Computed values

| formula | space group | functional | computed VBM–CBM gap [eV] |
|---|---|---|---|
| K3Bi2V3O12 | C2/c | G0W0 with spin-orbit coupling | 4.65 |